{"compound": "Ba₃ZnSi₃", "space_group": "Imm2", "method": "r2SCAN", "mean Bader charge (Ba) [e]": 1.16, "mean Bader charge (Zn) [e]": -0.20, "mean Bader charge (Si) [e]": -1.10}
{"compound": "caesium zinc phosphate", "space_group": "Pna2₁", "method": "r2SCAN", "mean Bader charge (Cs) [e]": 0.90, "mean Bader charge (Zn) [e]": 1.40, "mean Bader charge (P) [e]": 3.88, "mean Bader charge (O) [e]": -1.55}
{"compound": "TiTaNi₃", "space_group": "C2/m", "method": "r2SCAN", "mean Bader charge (Ti) [e]": 1.43, "mean Bader charge (Ta) [e]": 1.11, "mean Bader charge (Ni) [e]": -0.85}
{"compound": "Co₄BP₃", "space_group": "Pm", "method": "r2SCAN", "mean Bader charge (Co) [e]": 0.17, "mean Bader charge (B) [e]": -0.14, "mean Bader charge (P) [e]": -0.19}
{"compound": "Ba12RhPd6", "space_group": "R-3", "method": "r2SCAN", "mean Bader charge (Ba) [e]": 1.01, "mean Bader charge (Rh) [e]": -1.84, "mean Bader charge (Pd) [e]": -1.71}
{"compound": "ScNbNi₂Sn₂", "space_group": "Pmn2₁", "method": "r2SCAN", "mean Bader charge (Sc) [e]": 1.54, "mean Bader charge (Nb) [e]": 1.17, "mean Bader charge (Ni) [e]": -1.05, "mean Bader charge (Sn) [e]": -0.30}
{"compound": "Na₃Ni₃AsO₈", "space_group": "P1̄", "method": "r²SCAN+U", "mean Bader charge (Na) [e]": 0.87, "mean Bader charge (Ni) [e]": 1.39, "mean Bader charge (As) [e]": 2.77, "mean Bader charge (O) [e]": -1.20}
{"compound": "Ta₄NbRu₃", "space_group": "P4/mmm", "method": "r2SCAN", "mean Bader charge (Ta) [e]": 0.95, "mean Bader charge (Nb) [e]": 0.10, "mean Bader charge (Ru) [e]": -1.30}
{"compound": "In₁₆Sn₁₂Bi", "space_group": "Cm", "method": "r2SCAN", "mean Bader charge (In) [e]": 0.13, "mean Bader charge (Sn) [e]": -0.15, "mean Bader charge (Bi) [e]": -0.31}
{"compound": "ZnGa₄Al", "space_group": "C2/c", "method": "r2SCAN", "mean Bader charge (Zn) [e]": -0.08, "mean Bader charge (Ga) [e]": -0.19, "mean Bader charge (Al) [e]": 0.84}
{"compound": "Fe5Rh6Pt", "space_group": "Cmmm", "method": "r2SCAN", "mean Bader charge (Fe) [e]": 0.72, "mean Bader charge (Rh) [e]": -0.50, "mean Bader charge (Pt) [e]": -0.60}
{"compound": "YTiP", "space_group": "P4/nmm", "method": "r2SCAN", "mean Bader charge (Y) [e]": 1.41, "mean Bader charge (Ti) [e]": 0.79, "mean Bader charge (P) [e]": -2.18}
{"compound": "Pd3Ag", "space_group": "Pm-3m", "method": "r2SCAN", "mean Bader charge (Pd) [e]": -0.05, "mean Bader charge (Ag) [e]": 0.16}
{"compound": "ramsdellite-type titania", "method": "r2SCAN", "mean Bader charge (Ti) [e]": 2.35, "mean Bader charge (O) [e]": -1.17}
{"compound": "Mg₃Pd₁₂Au", "space_group": "P4/mmm", "method": "r2SCAN", "mean Bader charge (Mg) [e]": 1.62, "mean Bader charge (Pd) [e]": -0.39, "mean Bader charge (Au) [e]": -0.15}
{"compound": "SrAg₂SnSe₂S₂", "space_group": "C2", "method": "r²SCAN+rVV10", "mean Bader charge (Ag) [e]": 0.33, "mean Bader charge (Sr) [e]": 1.59, "mean Bader charge (Sn) [e]": 1.43, "mean Bader charge (Se) [e]": -0.85, "mean Bader charge (S) [e]": -0.99}
{"compound": "Ba₂OClF", "space_group": "P3m1", "method": "r²SCAN+rVV10", "mean Bader charge (Ba) [e]": 1.56, "mean Bader charge (O) [e]": -1.45, "mean Bader charge (Cl) [e]": -0.83, "mean Bader charge (F) [e]": -0.85}
{"compound": "Mg₂AgN", "space_group": "Cmcm", "method": "r2SCAN", "mean Bader charge (Mg) [e]": 1.65, "mean Bader charge (Ag) [e]": -0.87, "mean Bader charge (N) [e]": -2.43}
{"compound": "Sr₃Zn₂Bi₄", "space_group": "C2/m", "method": "r²SCAN+rVV10", "mean Bader charge (Sr) [e]": 1.38, "mean Bader charge (Zn) [e]": 0.08, "mean Bader charge (Bi) [e]": -1.08}
{"compound": "Ca₄Pd₃Ag", "space_group": "P4/mmm", "method": "r2SCAN", "mean Bader charge (Ca) [e]": 1.34, "mean Bader charge (Pd) [e]": -1.43, "mean Bader charge (Ag) [e]": -1.06}
{"compound": "La₂MgSnC", "space_group": "P4/mmm", "method": "r2SCAN", "mean Bader charge (La) [e]": 1.46, "mean Bader charge (Mg) [e]": 1.48, "mean Bader charge (Sn) [e]": -2.01, "mean Bader charge (C) [e]": -2.39}
{"compound": "MgZrPtZn", "space_group": "F4̄3m", "method": "r2SCAN", "mean Bader charge (Mg) [e]": 1.59, "mean Bader charge (Zr) [e]": 1.55, "mean Bader charge (Pt) [e]": -2.47, "mean Bader charge (Zn) [e]": -0.68}
{"compound": "Hf2NbZn3", "space_group": "P4/mmm", "method": "r2SCAN", "mean Bader charge (Hf) [e]": 1.14, "mean Bader charge (Nb) [e]": 0.51, "mean Bader charge (Zn) [e]": -0.93}
{"compound": "Ca6ZnIn", "space_group": "I4/mmm", "method": "r2SCAN", "mean Bader charge (Ca) [e]": 0.70, "mean Bader charge (Zn) [e]": -1.82, "mean Bader charge (In) [e]": -2.38}